formula; symmetry; system; method; remark; result
In2TeS4; I4/m; electrons; HSE06+SOC; -; "thermopower at 300 K for a doping level of 1e+18 cm⁻³ -460 uV/K; thermopower at 300 K for a doping level of 1e+19 cm⁻³ -266 uV/K; thermopower at 300 K for a doping level of 1e+20 cm⁻³ -103 uV/K; thermopower at 300 K for a doping level of 1e+21 cm⁻³ -18 uV/K"
BaSrCa2Te4; P2/m, No. 10; -; HSE06; -; "electronic part of the relative permittivity (ε_el) 5.56; optical index n 2.36; Δn 0.011; sub-bandgap reflectance 0.163; electronic contribution to the polarizability 41.4 Å³ per formula unit"
YAlTe2; Pm, No. 6; -; r2SCAN+rVV10; may be too low, without LO-TO splitting; phonon cutoff frequency 311 cm-1
MoI3; P63/mcm; -; r2SCAN+U+rVV10; -; "r.m.s. amplitude of thermal vibration of Mo along the c-axis at T = 298 K 0.139 Å; rms displacement of Mo perpendicular to c at 298 K 0.134 Å; r.m.s. amplitude of thermal vibration of I along the c-axis at T = 298 K 0.158 Å; rms displacement of I perpendicular to c at 298 K 0.157 Å"
Sr3SmRhO6; R-3c, No. 167; -; r2SCAN; -; "shortest Rh–O bond length 2.09 Å; shortest Sm–O bond length 2.33 Å; shortest Sr–O bond length 2.55 Å"
YCrWO6; Pna21; -; r2SCAN+U; -; enthalpy of formation -2.84 eV atom⁻¹
ε-FeSi-type nickel monosilicide; -; at 600 kelvin; r2SCAN; "metallic, and in good metals electrons carry most of the heat; by r2SCAN, their part is 21 W/(m K) at 300 K; the lattice part leaves out scattering by electrons, so may be too high"; "κ_L 1.8 W/m·K; κ_L (isotopically pure) 1.8 W/m·K; phonon thermal conductivity κ_ph in grains of size 100 nm 1.7 W/m·K; phonon thermal diffusivity D_ph 0.50 mm²/s; heat capacity at constant volume (C_v) 3.61 MJ/(m³ K); heat-capacity-weighted mean anharmonic linewidth relative to frequency (%) 6.6"
BaLa2Ti3O10; Cmcm, No. 63; holes; HSE06+SOC; -; "thermopower at 600 K for a doping level of 1e+18 cm⁻³ 781 uV/K; thermopower at 600 K for a doping level of 1e+19 cm⁻³ 583 uV/K; thermopower at 600 K for a doping level of 1e+20 cm⁻³ 385 uV/K; thermopower at 600 K for a doping level of 1e+21 cm⁻³ 195 uV/K"
MgSb4Te7; P-3m1, No. 164; -; r2SCAN+rVV10; without LO-TO splitting; ω_max(Γ) 227 cm-1
MnAl2Se3S; P1, No. 1; at 300 kelvin; r2SCAN; -; "lattice thermal conductivity along the a axis 6.4 W/m·K; b-direction phonon thermal conductivity k_ph 6.9 W/m·K; c-axis phonon thermal conductivity k_ph 8.4 W/m·K"
GaPO3S; P1, No. 1; -; r2SCAN; -; "vibrational free energy at 50 K 82 meV atom⁻¹; vibrational free energy at 100 K 80 meV atom⁻¹; vibrational free energy at 200 K 70 meV atom⁻¹; vibrational free energy at 298 K 53 meV atom⁻¹; vibrational free energy at 600 K -31 meV atom⁻¹; vibrational free energy at 1000 K -195 meV atom⁻¹"
K3Ni2F7; I4/mmm; -; r2SCAN+U and HSE06; -; static dielectric constant 6.0